First-principles data

According to DFT (PBEsol), Sr2RuN2 in I4/mmm has an isotropic shear modulus μ (Hill approximation) of 35.54 GPa, a Young's modulus (Voigt–Reuss–Hill average) of 91.80 GPa, an elastic constant C11 of 97.83 GPa, an elastic constant C12 of 60.66 GPa, an elastic constant C13 of 43.74 GPa and an elastic constant C33 of 181.3 GPa.
At the DFT (PBEsol) level, Sr3CaO4 in Cmmm, orthorhombic (remark: doubtful) shows a directionally averaged hole effective mass (harmonic mean) of 0.831 m₀.
According to DFT (PBEsol), GaAl2BN4 in I-42m, tetragonal (at a pressure of 6 GPa) (remark: without LO-TO splitting) has an ω_max(Γ) of 841 1/cm.
According to HSE12, Ta4CuNiAl4 in Amm2, orthorhombic has a V/N of 15 Å³ per atom.
At the DFT-LDA level, MgZrRhCu in F-43m, cubic shows a ΔHf of -0.4 eV/atom.
According to r2SCAN meta-GGA, SrPt4Ag in F-43m, cubic has an electron-phonon coupling strength λ of 0.377 and an electronic mean free path at T = 300 K of 6.798 nm.
According to r2SCAN meta-GGA, YRhCuSi2 in I-4m2, tetragonal has a phonon resistivity ρph perpendicular to c at T = 300 K of 31.05 μΩ-cm, a phonon resistivity ρph parallel to c at T = 300 K of 15.54 μΩ-cm, an electron-phonon coupling strength λ of 0.462 and an electronic mean free path at T = 300 K of 5.438 nm.
At the DFT-LDA level, PbLa2SnO6 in R3, rhombohedral shows a bulk elastic modulus of 98 GPa.
At the LAK level, Na2ZrSe3 in C2/m, monoclinic (remark: doubtful: it includes the strain energy of another functional's geometry) shows a ΔHf of -1.5 eV/atom.
At the PET-OMAD-S (machine-learned potential) level, BaMg2Ag4 in I4/mmm, tetragonal shows a ΔHf of -0.2 eV/atom.
According to HSE06+D3(BJ), HfSn2S4Se2 in P-3m1, trigonal has a V/N of 23 Å³ per atom.
At the DFT (PBEsol) level, TiTa2Al2 in P4/mbm shows a ΔHf of -0.2 eV/atom.
At the r2SCAN meta-GGA level, MgCu2SnTeSe3 in Cm, monoclinic shows a softest optical mode frequency at q = 0 (negative if unstable) of 54.55 1/cm.
According to DFT (PBEsol), Al4NPAs2 in I-4, tetragonal (remark: without LO-TO splitting) has an ω_max(Γ) of 581 1/cm.
According to DFT-LDA, GeSi3C3Sn in Amm2, orthorhombic has a density of states within about 0.2 eV of the Fermi energy of 0.096 states/eV per atom.
At the PET-MAD-S 1.6 (machine-learned potential) level, Ga3Al3P2As4 in P3m1, trigonal (remark: without LO-TO splitting) shows an ω_max(Γ) of 437 1/cm.
According to RPA@r2SCAN, BaHN in I4mm, tetragonal has a ΔHf of -0.7 eV/atom. In the lab, BaHN (Fm-3m) shows a formation enthalpy of -225 kJ/mol (298 K).
According to DFT (PBEsol), chalcopyrite silver indium ditelluride (+2.25% axial strain in the [110] direction) (remark: doubtful: the gap is so narrow that the bands may be crossed or inverted) has a theoretical band gap of 0.1 eV. When unstrained AgInTe2 (chalcopyrite, I-42d) is measured, the band gap is 0.96 eV.
According to r2SCAN meta-GGA, Mg3Be2CdTe6 in Cm, monoclinic has a directionally averaged hole effective mass (harmonic mean) of 0.456 m₀, a frequency of the highest optical mode at Γ in the computed cell of 429.7 1/cm and a ΔH_mix relative to Be5CdTe6 (P31m) and Mg5CdTe6 (P31m) of 40.58 meV atom⁻¹.
At the HSE06 hybrid DFT level, Ga2AlB2As5 in R3m, rhombohedral shows a theoretical direct gap Eg,dir of 0.893 eV and a directionally averaged hole effective mass (harmonic mean) of 0.208 m₀.
According to DFT (PBEsol), Mg4SSe2Te in P-4m2, tetragonal (remark: doubtful) has a directionally averaged hole effective mass (harmonic mean) of 0.676 m₀.
According to DFT (PBEsol), rock-salt zinc monoxide in Fm-3m, cubic ((110) in-plane biaxial strain of +0.75%) has a total energy per atom referenced to zero strain of 0.627 meV atom⁻¹ and an avg. in-plane stress (+ = tension) of 2.201 GPa.
According to PET-OMat-S (machine-learned potential), Zn4TeS3 in P63mc has an isotropic shear modulus μ (Hill approximation) of 27.87 GPa, a Young's modulus (Voigt–Reuss–Hill average) of 72.18 GPa, an elastic constant C11 of 96.73 GPa, an elastic constant C12 of 42.70 GPa, an elastic constant C13 of 32.50 GPa and an elastic constant C33 of 119.3 GPa.
At the PET-OMat-S (machine-learned potential) level, MgNiP in I4/mmm, tetragonal shows a ΔHf of -0.6 eV/atom.
According to DFT (PBEsol), Ru4GeSi3 in R3, rhombohedral has a ΔHf of -0.6 eV/atom.
According to HSE06 hybrid DFT, NbRu2Pt in P4/mmm, tetragonal (+3.38% shear, axes [100] and [001]) (remark: without LO-TO splitting) has an ω_max(Γ) of 238 1/cm.
According to HSE06 hybrid DFT, WNi2 in Immm, orthorhombic ((001)-plane biaxial strain: +2%, cell clamped out of plane) has a theoretical band gap of 0.0 eV.
At the HSE06 hybrid DFT level, Hf2MoPt in P4/mmm shows a theoretical band gap of 0.0 eV.
At the r2SCAN+D3(BJ) level, CsRbSn2O3 in R-3m, rhombohedral ((10-10) in-plane biaxial strain of -1.6%) shows a theoretical band gap of 1.3 eV.
At the r2SCAN meta-GGA level, Rb2PbZnF6 in Fm-3m shows a calculated density of 5.307 g/cm³, a mean nearest-neighbor separation of 2.291 Å, a length of lattice vector a of 8.869 Å and a mean Pb-site bond distance (CN = 6) of 2.403 Å.
At the HSE06 hybrid DFT level, Pb3SnS4 in R-3m (+1.2% biaxial strain in the (0001) plane) shows a theoretical band gap of 0.4 eV.
At the MACE-MPA-0 (machine-learned potential) level, CuAu2AsS4 in I-42m, tetragonal shows a softest optical mode frequency at q = 0 (negative if unstable) of -25.51 1/cm.